DFT results

Task: estimate the DFT-PBE result for a (010)-oriented BiSI surface (No. 62) (8.3 Å thick).
Answer: calculated E_g 2.15 eV
In experiments on bulk BiSI (Pnma), the optical gap is 1.58 eV (light polarised E perpendicular to c).